| compound | symmetry | system | method | result | experimental value |
|---|---|---|---|---|---|
| BaFe2O4 | Ima2 | - | HSE06 | Heyd–Scuseria–Ernzerhof (HSE06) energy gap E$_g$ 4.62 eV | - |
| Mn$_2$GeSe$_4$ | #121 | - | r²SCAN | ρ 4.48 g cm⁻³; E$_{hull}$ (compound itself excluded from the hull) 11 meV per atom; cohesive energy per atom 3.58 eV/atom | Mn2GeSe4 (orthorhombic): density = 5.062 g/cm³ (X-ray density from lattice parameters) |
| Pd$_2$CoMn$_3$As$_3$ | #38 | - | r²SCAN | formation energy per atom -0.38 eV/atom | - |
| VO | #59 | double counting: fixed, kelvin: 600 | PBEsol+DMFT at 600 K with a fixed double counting | magnetic-ion contribution to the states at the poorer edge of the DMFT gap (0 if there is no gap or a wide band sets it) 91 % | - |